r²SCAN predicts that La2Mo2O9 (P1) has a strongest infrared line of 752 cm-1, a strongest infrared line's intensity of 816 km/mol, a total infrared intensity of 13358 km/mol and a highest polar longitudinal frequency of 964 cm-1. r²SCAN gives Cs2Mo3O9(TeO3) (P63) a strongest infrared line of 634 cm-1, a strongest infrared line's intensity of 6742 km/mol, a total infrared intensity of 21072 km/mol and a highest polar longitudinal frequency of 947 cm-1. r2SCAN+rVV10 and HSE06 gives RbCeS2 (R-3m) a strongest infrared line of 174 cm-1, a strongest infrared line's intensity of 1149 km/mol, a total infrared intensity of 1410 km/mol and a highest polar longitudinal frequency of 290 cm-1. r2SCAN and HSE06 predicts that CuMgF6 (R-3) has a strongest infrared line of 581 cm-1, a strongest infrared line's intensity of 616 km/mol, a total infrared intensity of 2000 km/mol and a highest polar longitudinal frequency of 643 cm-1. r2SCAN+U and HSE06 gives Li3CrF6 (Pna21) a strongest infrared line of 524 cm-1, a strongest infrared line's intensity of 397 km/mol, a total infrared intensity of 3198 km/mol and a highest polar longitudinal frequency of 680 cm-1. r²SCAN predicts that scheelite-type SrMoO4 has a strongest infrared line of 811 cm-1, a strongest infrared line's intensity of 2078 km/mol, a total infrared intensity of 3922 km/mol and a highest polar longitudinal frequency of 917 cm-1. r2SCAN+U and HSE06 predicts that Bi2MnGaO6 (P1) has a strongest infrared line of 307 cm-1, a strongest infrared line's intensity of 1418 km/mol, a total infrared intensity of 10076 km/mol and a highest polar longitudinal frequency of 682 cm-1. r²SCAN gives K2SrP2O7 (P2_1/c) a strongest infrared line of 1132 cm-1, a strongest infrared line's intensity of 1302 km/mol, a total infrared intensity of 6455 km/mol and a highest polar longitudinal frequency of 1208 cm-1. r2SCAN+rVV10 and r2SCAN predicts that MgAl2TeSe3 (P1) has a strongest infrared line of 303 cm-1, a strongest infrared line's intensity of 454 km/mol, a total infrared intensity of 2305 km/mol and a highest polar longitudinal frequency of 393 cm-1. r2SCAN and HSE06 predicts that alpha-MnS (Fm-3m) has a strongest infrared line of 177 cm-1, a strongest infrared line's intensity of 1000 km/mol, a total infrared intensity of 1000 km/mol and a highest polar longitudinal frequency of 318 cm-1. r2SCAN+rVV10 and r2SCAN predicts that Ba5OS4 (I4) has a strongest infrared line of 146 cm-1, a strongest infrared line's intensity of 1219 km/mol, a total infrared intensity of 4375 km/mol and a highest polar longitudinal frequency of 307 cm-1. r²SCAN predicts that AuScO2 (R-3m) has a strongest infrared line of 362 cm-1, a strongest infrared line's intensity of 2053 km/mol, a total infrared intensity of 3357 km/mol and a highest polar longitudinal frequency of 696 cm-1. r2SCAN+rVV10 and r2SCAN gives HgCN2 (P2_1/c) a strongest infrared line of 2101 cm-1, a strongest infrared line's intensity of 3255 km/mol, a total infrared intensity of 4092 km/mol and a highest polar longitudinal frequency of 2204 cm-1. r2SCAN+U and HSE06 gives LiLa4CoO8 (Cmmm) a strongest infrared line of 284 cm-1, a strongest infrared line's intensity of 2449 km/mol, a total infrared intensity of 11909 km/mol and a highest polar longitudinal frequency of 724 cm-1. r2SCAN+rVV10 and r2SCAN predicts that SiS2-type BeBr2 has a strongest infrared line of 427 cm-1, a strongest infrared line's intensity of 593 km/mol, a total infrared intensity of 997 km/mol and a highest polar longitudinal frequency of 561 cm-1. r2SCAN+rVV10 and r2SCAN predicts that CdC2H3PO3·H2O (Pmn21) has a strongest infrared line of 3518 cm-1, a strongest infrared line's intensity of 1089 km/mol, a total infrared intensity of 6115 km/mol and a highest polar longitudinal frequency of 3541 cm-1. r2SCAN+rVV10 and r2SCAN predicts that Ba2MgAl2As4 (C2/m) has a strongest infrared line of 215 cm-1, a strongest infrared line's intensity of 568 km/mol, a total infrared intensity of 3579 km/mol and a highest polar longitudinal frequency of 402 cm-1. r2SCAN+rVV10 and r2SCAN gives BaTeS3 (Pnma) a strongest infrared line of 191 cm-1, a strongest infrared line's intensity of 411 km/mol, a total infrared intensity of 1388 km/mol and a highest polar longitudinal frequency of 371 cm-1. r2SCAN+U and HSE06 gives MgMn5O8 (I-4m2) a strongest infrared line of 489 cm-1, a strongest infrared line's intensity of 4899 km/mol, a total infrared intensity of 9376 km/mol and a highest polar longitudinal frequency of 728 cm-1. r2SCAN+U and HSE06 predicts that MgNi4CoO8 (P-1) has a strongest infrared line of 525 cm-1, a strongest infrared line's intensity of 1792 km/mol, a total infrared intensity of 7111 km/mol and a highest polar longitudinal frequency of 683 cm-1. r2SCAN+rVV10 and r2SCAN predicts that BiAs3Se6 (P21/m) has a strongest infrared line of 92 cm-1, a strongest infrared line's intensity of 1114 km/mol, a total infrared intensity of 5197 km/mol and a highest polar longitudinal frequency of 259 cm-1. r2SCAN and HSE06 predicts that CuMg2V2O8 (P2_1/c) has a strongest infrared line of 652 cm-1, a strongest infrared line's intensity of 2016 km/mol, a total infrared intensity of 10447 km/mol and a highest polar longitudinal frequency of 982 cm-1. r2SCAN and HSE06 gives CaCoOS (P6_3mc) a strongest infrared line of 372 cm-1, a strongest infrared line's intensity of 694 km/mol, a total infrared intensity of 1839 km/mol and a highest polar longitudinal frequency of 658 cm-1. r2SCAN+rVV10 and r2SCAN predicts that CdCl2-type CdBr2 has a strongest infrared line of 113 cm-1, a strongest infrared line's intensity of 217 km/mol, a total infrared intensity of 256 km/mol and a highest polar longitudinal frequency of 183 cm-1.